Q: What does transition-state theory on optB88-vdW//r²SCAN+rVV10 (no better than guessing on published processes) give for the initial uptake of (cyclopentadienyl)trimethoxohafnium after the inhibitor acetylacetone (enol) (100 Pa; a layer with a one-molecule gap in each cell wherever it stays) on pair of bare W(110) and, as its reference, amorphous SiO2 with 4.1 OH/nm² (p_precursor = 10 Pa) (remark: r2SCAN+rVV10 missed its lab check on sticking probabilities; first steps on ideal surfaces, not a film's selectivity; one patch of a glass that a learned potential made; the slab has a lower form; this approach missed its lab check on selectivity; uptake on W(110) is rough)?
A: The log10 of the uptake rate on W(110) over that on SiO2 (250 °C) is -3.0 and the log10 of the uptake rate on W(110) over that on SiO2 (350 °C) is -4.2.